Calculated properties

Q: What does GAM give for Ba3MoWO9 (#161)?
A: The theoretical band gap E_g is 2.98 eV.

Q: What does HSEsol give for Mg2ZnCdS3Se (Amm2)?
A: The theoretical band gap E_g is 2.54 eV.